r²SCAN on HSE06 geometries predicts that a vacancy of Ga next to interstitial H in wurtzite GaN (P63mc) (charge 0, spin 1, about Cs symmetry, nucleus: Ga with 4 N at 1.93 to 1.95 Å, 1.93 Å from the atom with the most spin, mean of 2 alike, the higher in isotropic coupling's size of 2 such) (remark: the isotropic part lacks core polarization; in a test radical the isotropic part was over 25% off the all-electron value) has an isotropic hyperfine parameter a(⁶⁹Ga) of -51.4 MHz and a ⁶⁹Ga anisotropic hyperfine parameter b (A∥ = a + 2b) of -0.34 MHz.

r²SCAN on HSE06 geometries gives Tc on Ga's site in InGaZnO4 (P2/m) (Ga and Zn ordered in rows, charge +3, spin 1/2, about Cs symmetry, nucleus: Ga with 4 O at 1.84 to 1.91 Å, 3.3 Å from the atom with the most spin) (remark: the isotropic part lacks core polarization; in a test radical the isotropic part was over 25% off the all-electron value) an isotropic hyperfine parameter a(⁶⁹Ga) of 47.0 MHz and a ⁶⁹Ga anisotropic hyperfine parameter b (A∥ = a + 2b) of 2.64 MHz.

HSE06 predicts that F on O's site next to a vacancy of Ga in beta-Ga2O3 (C2/m) (charge +1, spin 3/2, on the Ga site with 4 O at a mean 1.84 Å and the O site with 3 Ga at a mean 1.91 Å, about Cs symmetry, nucleus: Ga with 4 O at 1.82 to 1.87 Å, 1.87 Å from the atom with the most spin, mean of 2 alike) (remark: the ground state is unsure; the isotropic part lacks core polarization) has an isotropic hyperfine parameter a(⁶⁹Ga) of -33.1 MHz and a ⁶⁹Ga anisotropic hyperfine parameter b (A∥ = a + 2b) of 0.56 MHz.

PBEsol on HSE06 geometries gives a vacancy of As next to a vacancy of Ga in zinc-blende GaAs (F-43m) (charge -1, spin 1/2, about Cs symmetry, nucleus: Ga with 3 As at 2.40 to 2.41 Å, 4.24 Å from the atom with the most spin, mean of 2 alike) (remark: this charge is never the stable one; the isotropic part lacks core polarization) an isotropic hyperfine parameter a(⁶⁹Ga) of 21.9 MHz and a ⁶⁹Ga anisotropic hyperfine parameter b (A∥ = a + 2b) of 16.9 MHz.